Calculated properties

step CH3CH* → CH3* + CH* on the θ phase of CuAl2, (101) facet, Al/Cu-terminated
functional: rev-vdW-DF2
remark: not checked against measurements
ΔE of reaction with adsorbates at infinite separation: 0.16 eV

bond scission in CC(O)O* to give CO2* and a carbon adatom on Ru(10-15) with a pre-existing oxygen adlayer of 14.8 atoms per nm², slab cell with a surface area of 1.35 nm²
functional: harmonic transition-state theory on rev-vdW-DF2
remark: this method missed its lab check on clean surfaces' barriers; the layer rearranges into a higher form than its reference, and a lower one may exist; the search may have missed a lower arrangement of the layer
log10 of the rate constant of the forward reaction in s⁻¹ at 200 °C: 7.5
log10 of the rate constant of the forward reaction in s⁻¹ at 300 °C: 8.7
log10 of the rate constant of the forward reaction in s⁻¹ at 400 °C: 9.5

fluorinated wurtzite ZnO(10-10), with 11.9 F per nm², surface Zn atom (bonded to 2 F and 3 O; 1.3 Å below the adsorbate-free surface's top heavy atom) beside reacted XeF2 (split into FXe (on O) and F (on Zn)), coverage 0.75 per nm²
functional: HSE06 ΔSCF on r2SCAN+rVV10 geometries
remark: its lab check passed, but had no case like this; the surface is metastable, as it has a lower form; other products may be lower
Zn 2p3/2 core-level shift with respect to the substrate line: 0.55 eV

bare monoclinic HfO2(-111), Si atom (bonded to 3 H and Si) of intact adsorbed Si2H6, coverage 0.76 per nm²
functional: HSE06 ΔSCF on r2SCAN+rVV10 geometries
remark: its lab check passed, but had no case like this; at best metastable, as a reacted form is lower
Si 2p3/2 BE (vs. E_vac of the adsorbate-free surface, one-point calibration to experiment): 104.93 eV